DFT results

We ran rev-vdW-DF2 on O absorbed interstitially just under the (100) surface of W (1.2 O/nm², most stable site at depth ≤ 2.15 Å) and found that its Δr_max (host atoms) is 0.74 Å and its E_strain(host) is 1.93 eV.
We ran r2SCAN+rVV10 on the reaction Br(g) → Br(surface) on Br-adsorbed Pd(111) (θ = 5.1 Br/nm², initially adsorbate-free surface) (simulation cell with a 0.79 nm² cross-section parallel to the surface) (remark: this method missed its lab check; its electronic state is in doubt; r2SCAN+rVV10's magnetism here may be an artefact) and found that its avg. reaction energy, zero to current coverage is -3.25 eV.